Simulation summary

Ga on Si's site near the interface of Si3N4 on the polar faces of Al0.25Ga0.75N, 0.8 Å into the amorphous Si3N4 from interface 2, the N face, (000-1), of Al0.25Ga0.75N against Si3N4, at a site bonded to 4 N by HISS (remark: one site in one model; the same calculation in HSE06 missed its lab check) → transition level above valence band of Al0.25Ga0.75N (0/-1) 1.44 eV